DFT results

W diffusion along the coincidence interface of Ru(0001) with N-terminated wurtzite AlN(000-1), matched at 4:3 surface cells, rotated by 30°, AlN strained by 0.5% and 0.5%
functional: r²SCAN
remark: this method missed its lab check; an idealized interface
migration barrier of the pair of substitutional W and a vacancy on Ru sites (along [2-1-10]): 2.20 eV
migration barrier of the pair of substitutional W and a vacancy on Ru sites (along [01-10]): 2.20 eV